{"formula": "YPt2Zn", "sg": "P4/mmm", "case": "neutral Pt-on-Zn antisite, 32-atom cell, from the pure elements", "xc": "PET-MAD-S 1.6 (machine-learned potential)", "formation energy [eV]": 0.3}
{"formula": "magnesium lead tin sulfide (Mg2Pb2SnS5)", "sg": "R3m, #160", "case": "neutral Mg vacancy (site 1 of 2), 30-atom cell, μi = μi(pure element)", "xc": "r²SCAN+SOC", "remark": "doubtful: it includes the strain energy of another functional's geometry", "formation energy [eV]": 3.1}